First-principles data

Compound, System, Method, Remark, Result
α-SiO2 (cristobalite) (101) functionalized with 4.9 NH2 groups per nm², "etch step (*O)2SiF2 + HCl(g) → (*O)SiClF2 + *OH (HCl breaking the Si-O back bond; once the site has reacted with 1 HF), lateral cell size: 1.63 nm²", r2SCAN+rVV10, "the surface is metastable, as it has a lower form", ZPE correction to the transition-state energy relative to the separated reactants 0.06 eV; ZPE(product) − ZPE(separated reactants) 0.13 eV
amorphous Ta2O5 with 4.7 OH per nm², "reaction O-H* + AlCl3 → O-AlCl2* + HCl (first ligand exchange), 1.27 nm² cell", r2SCAN+rVV10, one patch of a glass that a learned potential made, zero-point energy correction to the transition-state energy relative to the separated reactants 0.03 eV; change in zero-point energy from the separated reactants to the separated products -0.08 eV
amorphous Si2N2O, "reaction Si-N + H2S → Si-SH + H-N of one molecule with one Si-N bond, at one 1.75 Å bond picked as typical, with the attacked Si bonded to 1 O and 3 N, and the leaving N to 3 Si at angles of 87° and 134° to the bond", r2SCAN+rVV10, a learned potential made the glass; the attacked bond doesn't fully break, zero-point vibrational energy (ZPVE) correction to the saddle-point energy relative to the free molecule and the gas-free glass 0.03 eV; reaction-energy zero-point correction ΔZPE (free gas and pristine glass as reference) 0.17 eV
amorphous phase of TiSi2O6, "reaction Si-O + NH3 → Si-NH2 + H-O of one molecule with one Si-O bond, at a representative 1.6 Å Si–O bond, with the attacked Si coordinated by 4 O, and the leaving O by 1 Si and 2 Ti at 100° and 151° to that bond", r2SCAN+rVV10, a learned potential made the glass; other bonds change too; the attacked bond doesn't fully break; includes a lasting rearrangement of the glass, zero-point vibrational energy (ZPVE) correction to the saddle-point energy relative to the free molecule and the gas-free glass 0.00 eV; reaction-energy zero-point correction ΔZPE (free gas and pristine glass as reference) 0.14 eV
amorphous SiBCN with 8 at.% H (Si28B24N54C8H10 model), "reaction Si-N + CH3OH → Si-OCH3 + H-N of one molecule with one Si-N bond, a single typical 1.78 Å bond between the attacked Si (bound to 4 N) and the leaving N (bound to 3 Si, angles to the bond 111° and 122°)", r2SCAN+rVV10, the glass is a bond-switching model; other bonds change too; this glass's gap and easiest reactions may be those of defects, zero-point vibrational energy (ZPVE) correction to the saddle-point energy relative to the free molecule and the gas-free glass 0.03 eV
amorphous phase of GeS2, "reaction Ge-S + HBr → Ge-Br + H-S of one molecule with one Ge-S bond, single typical site: bond length 2.27 Å, Ge under attack with 4 S neighbors, departing S with 2 Ge neighbors and a bond angle of 82°", r2SCAN+rVV10, "a learned potential made the glass; rough, as the saddle's unstable mode wasn't resolved", zero-point vibrational energy (ZPVE) correction to the saddle-point energy relative to the free molecule and the gas-free glass 0.06 eV
Ge(100) 2×1 with both atoms of every dimer bearing one Cl, "etch step (*Ge)GeCl3 + Br(g) → *Ge• + GeBrCl3(g) (Br• breaking the last Ge-Ge back bond; once the site has reacted with 2 Cl2), in-plane supercell area: 1.28 nm2", r2SCAN+rVV10, includes the strain of a crowded layer; without the halogen atom's spin-orbit coupling, "zero-point energy correction to the transition-state energy, relative to the separated reactants 0.00 eV; zero-point correction to the adsorption energy before reaction 0.01 eV; ΔE_ZPE for the reaction, from isolated reactants to isolated products 0.00 eV"
"AlN(10-10) with OH on every surface Al and H on every surface N, one per atom", "reaction O-H* + WF6 → O-WF5* + HF (first ligand exchange), 0.93 nm² simulation cell", r2SCAN+rVV10, -, zero-point energy correction to the transition-state energy relative to the separated reactants 0.01 eV; change in zero-point energy from the separated reactants to the separated products -0.08 eV
amorphous phase of CaMgSi2O6, "reaction Si-O + NH3 → Si-NH2 + H-O of one molecule with one Si-O bond, at one 1.65 Å bond selected for low product energy, attacked Si coordinated by 4 O, leaving O by 1 Si and 2 Mg, its other bonds at 113° and 125° to the breaking bond", r2SCAN+rVV10, a learned potential made the glass, zero-point vibrational energy (ZPVE) correction to the saddle-point energy relative to the free molecule and the gas-free glass 0.09 eV
amorphous phase of As2Se3, "reaction Se-Se + H2 → Se-H + H-Se of one molecule with one Se-Se bond, at one 2.37 Å bond picked for a low product, with the attacked Se bonded to 1 Se and 1 As, and the leaving Se to 1 Se and 1 As at an angle of 97° to the bond", r2SCAN+rVV10, a learned potential made the glass; other bonds change too, zero-point vibrational energy (ZPVE) correction to the saddle-point energy relative to the free molecule and the gas-free glass 0.07 eV
"NH2/NH-terminated β-Si3N4(0001) (6.0 NH2/nm², 6.0 NH/nm²)", "etch step (*N)2(*NH)Si(OH) + HCl(g) → (*N)2(*NH)SiCl + H2O(g) (HCl replacing OH), lateral cell size: 1.50 nm²", r2SCAN+rVV10, -, ZPE correction to the transition-state energy relative to the separated reactants 0.11 eV; ZPE(separated products) − ZPE(separated reactants) 0.02 eV
Si32P4O74 model of phosphosilicate glass with one phosphorus atom per eight silicon atoms, "reaction P-O + CH3OH → P-OCH3 + H-O of one molecule with one P-O bond, single site chosen for a low-energy product: bond length 1.59 Å, P under attack with 4 O neighbors, departing O with 2 P neighbors and a bond angle of 132°", r2SCAN+rVV10, the glass is a bond-switching model; the highest of 2 saddles; the H passes by way of another atom; a higher saddle may lie on the way, zero-point vibrational energy (ZPVE) correction to the saddle-point energy relative to the free molecule and the gas-free glass -0.03 eV
amorphous phase of HfAl2O5, "reaction Al-O + H2 → Al-H + H-O of one molecule with one Al-O bond, breaking one 1.73 Å bond picked to give a low-energy product, where the target Al has 4 bonds to O and the outgoing O has 3 to Al, the breaking one meeting the others at 116° and 125°", r2SCAN+rVV10, a learned potential made the glass; the attacked bond doesn't fully break, zero-point vibrational energy (ZPVE) correction to the saddle-point energy relative to the free molecule and the gas-free glass 0.12 eV
"SiOₓ glass (x = 1.5, simulated as Si44O66)", "reaction Si-O + HCl → Si-Cl + H-O of one molecule with one Si-O bond, attack on Si bonded to 3 O and 1 Si, at one 1.66 Å bond chosen for a low-energy TS, the leaving O linking 2 Si at 121°", r2SCAN+rVV10, "the glass is a bond-switching model; rough, as the saddle's unstable mode wasn't resolved; a higher saddle may lie on the way", zero-point vibrational energy (ZPVE) correction to the saddle-point energy relative to the free molecule and the gas-free glass 0.12 eV
amorphous phase of Al3O3N, "reaction Al-O + H2 → Al-H + H-O of one molecule with one Al-O bond, one 1.74 Å bond picked for low TS energy and forming Al–O–Al angles of 117° and 126°, with 3 O and 1 N on the attacked Al and 3 Al on the leaving O", r2SCAN+rVV10, a learned potential made the glass; the attacked bond doesn't fully break, zero-point vibrational energy (ZPVE) correction to the saddle-point energy relative to the free molecule and the gas-free glass 0.13 eV
amorphous phase of Zn2SiO4, "reaction Si-O + H2 → Si-H + H-O of one molecule with one Si-O bond, single representative site, bond length 1.68 Å, nearest neighbors 4 O for the attacked Si and 1 Si and 3 Zn for the leaving O, whose other bonds lie at 87°, 108° and 108° to the breaking bond", r2SCAN+rVV10, a learned potential made the glass; other bonds change too; reducing the cations instead may be far more favourable; the highest of 2 saddles, zero-point vibrational energy (ZPVE) correction to the saddle-point energy relative to the free molecule and the gas-free glass 0.22 eV